lithium metagermanate in Cmc2_1 / DFT (r2SCAN) (remark: without LO-TO splitting) / highest Γ-point phonon frequency 810 cm^-1
Ru3Co in P-6m2, (0001)-plane biaxial strain: +2%, cell clamped out of plane / DFT (PBEsol) (remark: doubtful) / near-Fermi-level density of states (DOS, window half-width ≈ 0.2 eV) 1.277 states/eV per atom / average v_F 3.430 10⁵ m/s / strain energy per atom 28.11 meV atom⁻¹ / mean in-plane normal stress in the tension-positive convention 15.52 GPa
phenacite-type germanium(IV) nitride / DFT-LDA (remark: doubtful) / enthalpy of formation -0.3 eV/atom; vs measured: Ge3N4 (phase not stated): formation enthalpy -65.3 kJ/mol (298 K)
NbHfS3Te in P3m1, at 0.5 GPa / PBE+D3(BJ) / near-Fermi-level density of states (DOS, window half-width ≈ 0.2 eV) 0.549 states/eV per atom
Pb2HfTiO6 in P4mm / GW (G0W0@PBE) / calculated VBM–CBM gap 3.5 eV
Cu2WS2Se2 in Fmm2 / PBE+D3(BJ) / volume 22 Å³/atom
MoSeTe, nanosheet / DFT (PBE) / CBM depth below vacuum 3.9 eV
GaIn5N6 in Cm / PET-MAD-S 1.6 (machine-learned potential) / volume 15 Å³/atom
NaCl-type rubidium bromide / DFT (PBE) / directionally averaged hole effective mass (harmonic mean) 1.547 m_e
YAl4BN6 in P3m1, at 12 GPa / DFT (PBE) / unit-cell edge length a 3.079 angstrom / unit-cell edge length c 15.17 angstrom / ρ 3.889 g/cm^3 / average nearest-neighbor distance 1.822 angstrom / minimum first-shell distance around B 1.494 angstrom / distance from boron to the furthest atom in its first coordination sphere 1.494 angstrom
LaScAlN3 in I4mm, at the lattice parameters of YScAlN3 / DFT (PBE) / calculated VBM–CBM gap 0.0 eV
Y2MnSe4 in P3m1, at 1.5 GPa / DFT (PBEsol) / unit-cell edge length a 4.574 angstrom / unit-cell edge length c 11.57 angstrom / ρ 4.345 g/cm^3 / average nearest-neighbor distance 2.567 angstrom / average first-shell bond length around the Mn site 2.341 angstrom
ordered MgHf0.5Zr0.5O3 in P4/mmm / MACE-MPA-0 (machine-learned potential) / lowest ω_opt(Γ) (< 0 if imaginary) -289.9 cm^-1
ordered In0.5Ga0.5S0.5Se0.5 in R3m / HSE06@PBE / calculated VBM–CBM gap 1.2 eV
zinc-blende aluminium nitride / DFT (PBEsol) (remark: doubtful: it includes the strain energy of another functional's geometry) / E − E_WZ 22.36 meV atom⁻¹
Ba2SnTiO6 in P4/mmm, -1.5% biaxial strain in the (110) plane / DFT (PBEsol) / unit-cell edge length a 5.719 angstrom / unit-cell edge length c 4.012 angstrom / ρ 6.800 g/cm^3 / average nearest-neighbor distance 2.149 angstrom / minimum first-shell distance around Sn 2.006 angstrom / distance from tin to the furthest atom in its first coordination sphere 2.103 angstrom
3R-MoSSe in R3m / DFT (PBE) (remark: doubtful: it includes the strain energy of another functional's geometry) / enthalpy of formation -0.7 eV/atom
Ga3AsSb2 in Imm2 / revPBE+D3(BJ) / enthalpy of formation -0.1 eV/atom
MgCdZnS3 in P3m1, +2.4% biaxial strain in the (0001) plane, other dimensions held / r2SCAN+D3(BJ) / directionally averaged hole effective mass (harmonic mean) 0.566 m_e
PtZnSn2 in P-3m1 / DFT (PBEsol) / near-Fermi-level density of states (DOS, window half-width ≈ 0.2 eV) 0.410 states/eV per atom / average v_F 8.532 10⁵ m/s
ZrSSe, nanosheet / DFT (PBEsol) / lowest ω_opt(Γ) (< 0 if imaginary) 116.2 cm^-1
ScNiSb in F-43m, at the lattice parameters of YNiSb / DFT (PBE) (remark: doubtful: the gap is so narrow that the bands may be inverted) / directionally averaged hole effective mass (harmonic mean) 0.313 m_e
Nb2W2Mo in Cm, -3% biaxial strain in the (001) plane / PET-OMat-S (machine-learned potential) / volume 16 Å³/atom
Sb2TiScO6 in Pmm2 / PET-OMat-S (machine-learned potential) / lowest ω_opt(Γ) (< 0 if imaginary) -118.0 cm^-1